Computed values

TaW$_{2}$ZrSe$_{5}$S$_{3}$ (Pm, #6) by r2SCAN+rVV10 → electronic density of states near the Fermi level (within about 0.4 eV) 0.427 states/eV per atom
Ta-Nb-Ir compound Ta$_{2}$NbIr (Fm-3m, #225), neutral Ir monovacancy (V$_{Ir}$), periodic cell with 32 atoms by rev-vdW-DF2 → electronic density of states near the Fermi level (within about 0.4 eV) 0.550 states/eV per atom